Calculated properties

Task: estimate the PET-OMat-S (machine-learned potential) result for a neutral vacant palladium site (VPd) (site 2 of 4) in YPd$_9$In$_2$ (P4/mmm) (24-atom cell, from the pure elements).
Answer: ΔE$_f$ 1.04 eV

Task: estimate the r2SCAN+SOC result for Hf substituting for Sc (next to 2 Cu and 10 Ga) in Sc3Cu2Ga9 (C2/m) (1 in 6) (remark: doubtful: it includes the strain energy of another functional's geometry).
Answer: energy of substitution 0.85 eV

Task: estimate the HSE result for the Li$_4$SrBi$_2$ (11-20) surface (R-3m) (9.5 Å film).
Answer: ionization energy 4.03 eV

Q: What does HISS give for a sheet of CrGe2F6 (P-1) (2 layers)?
A: The calculated E$_g$ is 4.55 eV.

Task: estimate the optB88-vdW result for a lead-for-silicon substitution (PbSi) (4-fold site) in Sr$_2$MgPd$_4$Si$_3$ (P-4m2) (1 in 12) (remark: doubtful: it includes the strain energy of another functional's geometry).
Answer: energy of substitution 0.32 eV

Q: What does r²SCAN give for the Na$_2$TiO$_3$ (001) surface (C2/c) (10.0 Å film)?
A: The electron affinity is 1.47 eV.

Q: What does GGA-PBEsol give for a lead-for-gallium substitution (PbGa) (site 2 of 6) in Ga$_6$AlSb$_7$ (Cm) (1 in 18) (remark: doubtful)?
A: The energy of substitution is 1.03 eV.

Task: estimate the r²SCAN result for a neutral vacant copper site (VCu) in PdCu$_3$ (P6$_3$/mmc) (24-atom cell) (remark: doubtful).
Answer: electronic density of states near the Fermi level (within about 0.4 eV) 0.335 states/eV per atom

Task: estimate the r²SCAN result for a silicon-for-lead substitution (SiPb) (2-fold site) in AuPb$_3$ (I-42m) (4.17% Si).
Answer: electronic density of states near the Fermi level (within about 0.4 eV) 0.457 states/eV per atom

Q: What does r2SCAN+D3(BJ) give for a hafnium-for-bismuth substitution (HfBi) in BiIn$_3$Se$_6$ (P2$_1$/m) (1 in 4)?
A: The energy of substitution is -2.28 eV.

Task: estimate the MS-B86bl result for SrBeAsH (P3m1) (remark: doubtful: it includes the strain energy of another functional's geometry).
Answer: formation energy from the elements -0.73 eV/atom

Task: estimate the GGA-PBEsol result for a germanium-for-indium substitution (GeIn) (6-fold site) in In$_2$BiSe$_4$ (Imma) (1 in 8).
Answer: electronic density of states near the Fermi level (within about 0.4 eV) 0.219 states/eV per atom

Q: What does r2SCAN+D3(BJ) give for SnGe (P63/mmc)?
A: The electronic density of states near the Fermi level (within about 0.2 eV) is 0.018 states/eV per atom.

Q: What does HSE give for the LaScNiS$_3$ (010) surface (P2$_1$/m) (5.6 Å film)?
A: The ionization energy is 3.97 eV.

Task: estimate the r2SCAN+rVV10 result for the RbTiSe$_2$ (001) surface (C2/c) (11.0 Å film) (remark: doubtful: it includes the strain energy of another functional's geometry).
Answer: surface energy σ 0.71 J/m^2

Q: What does GGA-PBEsol give for CaLaAl$_2$Si$_2$ (C2/m)?
A: The cell volume per atom is 22.0 A^3/atom.

Task: estimate the r2SCAN+SOC result for a neutral native zirconium interstitial (Zr$_{i}$) in ScZrPd$_4$Ga$_2$ (P-6m2) (32-atom cell, from the pure elements) (remark: doubtful: it includes the strain energy of another functional's geometry).
Answer: ΔE$_f$ 0.50 eV

Task: estimate the PET-MAD-S 1.6 (machine-learned potential) result for Pt$_5$Ge (C2/m).
Answer: formation energy from the elements -0.21 eV/atom

Task: estimate the HSE result for an arsenic-for-oxygen substitution (AsO) in γ-magnesium orthosilicate (1 in 16) (remark: doubtful).
Answer: calculated largest eigenvalue gap in the neighborhood of the Fermi level 1.304 eV
When undoped Mg2SiO4 (forsterite, Pnma) is measured, the band gap is 8.7 eV (300 K, normal-incidence specular reflectance).

Q: What does GGA-PBEsol give for a neutral K vacancy in Fr3K2AgSb2 (R-3m) (32-atom cell, from the pure elements) (remark: doubtful)?
A: The ΔE$_f$ is 1.20 eV.

Q: What does HSE give for Sr$_2$ZnHgO$_4$ (P2/m)?
A: The alloy formation enthalpy from the R-3m parent compounds SrZnO$_2$ and SrHgO$_2$ is 8.145 meV/atom.

Q: What does HSE give for LaBiPbSnO$_6$ (R3) (remark: doubtful: it includes the strain energy of another functional's geometry)?
A: The alloy formation enthalpy from the R3 parent compounds La$_2$PbSnO$_6$ and Bi$_2$PbSnO$_6$ is 3.485 meV/atom.

Task: estimate the r²SCAN result for neutral antisite selenium on the tellurium sublattice (SeTe) (site 1 of 3) in Cd$_5$ZnSe$_3$Te$_3$ (P3m1) (36-atom cell, from the pure elements).
Answer: ΔE$_f$ -0.49 eV

Q: What does GGA-PBEsol give for neutral antisite tantalum on the niobium sublattice (TaNb) (site 2 of 2) in Ta$_4$Nb$_2$TiC$_7$ (Cm) (42-atom cell) (remark: doubtful)?
A: The electronic density of states near the Fermi level (within about 0.4 eV) is 0.339 states/eV per atom.